Q: What does r2SCAN meta-GGA give for ordered Mg0.5Cd0.5O (#166)?
A: The static relative permittivity is 14.4.

Task: estimate the PET-OMat-S (machine-learned potential) result for Ti2Ta4CN5 (P3m1).
Answer: softest optical mode frequency at q = 0 (negative if unstable) 56.03 cm⁻¹

Q: What does DFT (PBEsol) give for Ca2CN2F2 (#164)?
A: The enthalpy of formation is -2.24 eV/atom.

Q: What does HSE06 hybrid DFT give for Ca3Cd6BiSb2 (#12)?
A: The computed band gap is 0.00 eV.

Q: What does rev-vdW-DF2 give for Lu3GaN (Pm-3m) (on the lattice of Sc3GaN)?
A: The N(E) within ~0.2 eV of E_F is 0.289 states/eV per atom.

Task: estimate the PET-OMAD-S (machine-learned potential) result for Ti6In2O (#225).
Answer: mean atomic volume 15.6 Å^3/atom

Task: estimate the r2SCAN meta-GGA result for Rh4IrAl5 (#123).
Answer: e-ph resistivity at 300 K (I ∥ ab) 5.134 micro-ohm cm, 300 K lattice-scattering resistivity along c 5.608 micro-ohm cm, λ_ep 0.127 and electron mean free path (EMFP) at 300 K 56.84 nm

Q: What does DFT (PBEsol) give for V2MoRu (#123) (remark: without LO-TO splitting)?
A: The highest phonon wavenumber at q = 0 (without LO–TO splitting) is 301 cm⁻¹.

Q: What does r2SCAN meta-GGA give for Ti2Cr (Cmcm) (at 2 GPa)?
A: The d_max from Ti to its first coordination shell is 3.056 angstrom and the volumetric change is -1.393 %.

Task: estimate the HSE06 hybrid DFT result for Rb2La2SSe3 (#156).
Answer: enthalpy of formation -2.03 eV/atom

Task: estimate the HSE06 hybrid DFT result for Cs2Al2As2S (C2/m) (at 6 GPa) (remark: without LO-TO splitting).
Answer: highest phonon wavenumber at q = 0 (without LO–TO splitting) 482 cm⁻¹

Task: estimate the GFN1-xTB (tight binding) result for Si7C (#25) (under uniaxial strain of -2.4% in the [100] direction, other dimensions fixed).
Answer: energy relative to the unstrained structure 6.300 meV atom⁻¹ and applied uniaxial stress (σ > 0 for tension) -4.380 GPa

Q: What does DFT (PBEsol) give for CdSnSiO5 (#15)?
A: The enthalpy of formation is -2.00 eV/atom.

Q: What does MGGAC give for CsAcSSe (#160) (remark: doubtful)?
A: The direction-averaged hole mass m_h (harmonic mean) is 1.137 m₀.

Q: What does DFT-LDA give for Ca4MgTe5 (#71) (-1% (001) biaxial strain)?
A: The mean atomic volume is 29.1 Å^3/atom.

Q: What does TM give for HgZn4Te5 (I-4m2)?
A: The direction-averaged hole mass m_h (harmonic mean) is 0.191 m₀.

Task: estimate the rVV10 result for PtMnTe4 (P2/m) (remark: not the ground state).
Answer: net magnetic moment μ 0.47 μB per atom

Q: What does r2SCAN meta-GGA give for Na2YInO4 (#10) (in the unit cell of Na2YBiO4)?
A: The mean NN distance is 2.358 angstrom and the average distance from the In site to its 6 nearest neighbors is 2.284 angstrom.

Q: What does HSE06 hybrid DFT give for CdAs2 (P43212)?
A: The computed band gap is 1.47 eV.
In experiments on CdAs2 (I4122), the band gap is 1.0 eV (298 K).

Q: What does DFT (PBEsol) give for V2Rh3Ir3 (#187)?
A: The room-temperature resistivity is 11.3 micro-ohm cm.

Task: estimate the PBEsol+SOC result for V2TiReS8 (Pmm2).
Answer: net magnetic moment μ 0.09 μB per atom

Q: What does PET-OMat-S (machine-learned potential) give for Pb2CdSn2S5 (#166)?
A: The mean atomic volume is 24.9 Å^3/atom.

Task: estimate the PET-MAD-S 1.6 (machine-learned potential) result for YAlWS6 (P312).
Answer: mean atomic volume 21.5 Å^3/atom

Q: What does SCC-DFTB (tight binding) give for hcp Ag (#194) (applied [11-20]–[0001] shear of +0.75%)?
A: The softest optical mode frequency at q = 0 (negative if unstable) is 39.53 cm⁻¹.

Task: estimate the r2SCAN meta-GGA result for ordered Sn0.5Si0.125Ge0.375 (#160) (remark: without LO-TO splitting).
Answer: highest phonon wavenumber at q = 0 (without LO–TO splitting) 327 cm⁻¹

Q: What does r2SCAN meta-GGA give for K2NaRbAg2Bi2 (#6)?
A: The crystallographic density D_x is 4.891 g/cc, the mean NN distance is 3.182 angstrom, the cell parameter a is 6.429 angstrom, the b is 6.174 angstrom, the length of lattice vector c is 7.194 angstrom and the interaxial angle β in the conventional cell is 102.8 °.

Q: What does HSE03 give for CsLaIn2I6 (R3) (+1.6% biaxial strain in the (0001) plane)?
A: The computed band gap is 2.94 eV.

Task: estimate the DFT (PBEsol) result for LaYCN2O2 (#156) (remark: without LO-TO splitting).
Answer: highest phonon wavenumber at q = 0 (without LO–TO splitting) 2091 cm⁻¹

Q: What does optB88-vdW give for LaMg3 (#194)?
A: The N(E) within ~0.2 eV of E_F is 0.968 states/eV per atom.

Q: What does PBEsol+SOC give for LaYOs4 (#216)?
A: The N(E) within ~0.2 eV of E_F is 1.016 states/eV per atom.

Task: estimate the MS0 result for CaPdAlSi2 (I-4m2) (+3.6% biaxial strain in the (100) plane).
Answer: mean atomic volume 18.4 Å^3/atom

Q: What does DFT-LDA give for Li2PbSnCl6 (R3)?
A: The direction-averaged hole mass m_h (harmonic mean) is 2.604 m₀.